Calculated properties

When SiH3/Co(0001), clean surface (coverage 1.19 × 10¹⁴ cm⁻², molecular state) is calculated with RPBE, the shortest bond from adsorbate Si to surface Co is 2.26 Å.
We ran vdW-DF2 on SiH2 adsorbate on a clean CoSi2(111) substrate ending in a Si/Co/Si trilayer (coverage 0.91 × 10¹⁴ cm⁻², molecular state) and found that its shortest bond from adsorbate Si to surface Co is 2.33 Å.
We ran rev-vdW-DF2 on SiF2CH3 adsorbed on the Co/Si-terminated CoSi(100) surface and found that its shortest bond from adsorbate Si to surface Co is 2.25 Å, its C-H bond length within the adsorbate is 1.10 Å, its C-Si bond length within the adsorbate is 1.87 Å and its Si-F bond length within the adsorbate is 1.63 Å.